HSE06 gives monoclinic Br6InK5 [C2/m] a calculated minimum direct band gap of 4.30 eV and a calculated energy gap including spin-orbit interaction of 4.26 eV.
r2SCAN gives rhombohedral Be9NbTa2 [R-3m] a N(EF) of 0.25 per eV per atom.
r2SCAN gives tetragonal La2SrZn [P4mm] a number of 5d electrons per lanthanum atom in filled states of 2.5, a centre of gravity of the occupied La 5d states with respect to the Fermi energy of -0.92 eV, a number of 4f electrons per lanthanum atom in filled states of 0.1, a centre of gravity of the occupied La 4f states with respect to the Fermi energy of -0.64 eV, a number of 3d electrons per zinc atom in filled states of 10 and a centre of gravity of the occupied Zn 3d states with respect to the Fermi energy of -7.19 eV.
r2SCAN gives hexagonal MgN3Ta2 [P6_3/mcm] an absorptance averaged over the solar spectrum in the opaque limit of 58 %, a luminous transmittance of a 10 nm thick film of 27 %, a width of the photon-energy range with hyperbolic dispersion of 0.00 eV and an avg. Im ε_inter for λ from 800 to 2500 nm of 4.9.
r2SCAN predicts that monoclinic CCsN6O2 [P2_1/c] has a number of 5p electrons per cesium atom in filled states of 6.0, a centroid of the occupied Cs 5p PDOS (E_VBM = 0) of -5.88 eV, a number of 2p electrons per carbon atom in filled states of 2.2, a centroid of the occupied C 2p PDOS (E_VBM = 0) of -6.16 eV, a number of 2p electrons per oxygen atom in filled states of 4.5 and a centroid of the occupied O 2p PDOS (E_VBM = 0) of -2.72 eV.
r²SCAN+rVV10 predicts that monoclinic C4H18Cl4CoN8O4 [P2_1/c] has a formation energy relative to the convex hull of 44 meV atom⁻¹, a cohesive energy of 4.07 eV atom⁻¹ and a crystallographic density Dx of 1.91 g/cc.
r2SCAN predicts that tetragonal Ce2CuIn8 [P4/mmm] has a formation energy per atom of -0.42 eV atom⁻¹.
r²SCAN+rVV10 shifted to the HSE06 gap gives monoclinic CsP2S7Sb [C2] a n∞ of 2.45, an ε∞ of 6.02, a n at 589 nm of 2.68, a long-wavelength birefringence of 0.216, a double refraction for 589 nm light of 0.353 and a Vd of 6.9.
r2SCAN predicts that forsterite (dimagnesium silicate) [Pnma] has an elastic stiffness constant C11 of 206 GPa, an elastic stiffness constant C12 of 73.4 GPa, an elastic stiffness constant C13 of 69.0 GPa, an elastic stiffness constant C22 of 240 GPa, an elastic stiffness constant C23 of 70.7 GPa and an elastic stiffness constant C33 of 334 GPa.
r2SCAN gives NbCo3Ga2 [P4/mmm] a largest sphere-integrated spin magnetic moment of 1.35 Bohr magnetons.
r2SCAN predicts that CeMgSbN [P4/nmm] has an electron effective mass m* of 9.90 mₑ.
r2SCAN gives LaGe2 [Cmmm] a La 5d PDOS at EF (states/eV/La atom) of 0.63, a La 4f PDOS at EF (states/eV/La atom) of 0.14, a Ge 4s PDOS at EF (states/eV/Ge atom) of 0.075 and a Ge 4p PDOS at EF (states/eV/Ge atom) of 0.30.
r2SCAN predicts that orthorhombic CoH8Li5 [Cmmm] has a formation energy per atom of -0.39 eV atom⁻¹.
r2SCAN predicts that orthorhombic NbTi3Zn4 [Pmmm] has a Ti 3d PDOS at EF (states/eV/Ti atom) of 0.84, a Nb 4d PDOS at EF (states/eV/Nb atom) of 0.78 and a Zn 3d PDOS at EF (states/eV/Zn atom) of 0.011.
r2SCAN gives YTi2Ni9 [P4/mmm] a principal EFG component Vzz at the Y site of -1.15 ×10²¹ V/m², an electric field gradient asymmetry η at the yttrium nucleus of 0.00, a principal EFG component Vzz at the Ti site of -0.34 ×10²¹ V/m², an electric field gradient asymmetry η at the titanium nucleus of 0.00, an unsigned quadrupole coupling constant (QCC) of Ti of 2.04 MHz and a highest nuclear quadrupole resonance frequency of titanium of 0.436 MHz.
r2SCAN predicts that trigonal Cs2H6HgPt [P-3m1] has a number of 5p electrons per cesium atom in filled states of 6.0, a centroid of the occupied Cs 5p PDOS (E_VBM = 0) of -7.39 eV, a number of 5d electrons per platinum atom in filled states of 8.8, a centroid of the occupied Pt 5d PDOS (E_VBM = 0) of -2.13 eV, a number of 5d electrons per mercury atom in filled states of 10 and a centroid of the occupied Hg 5d PDOS (E_VBM = 0) of -5.18 eV.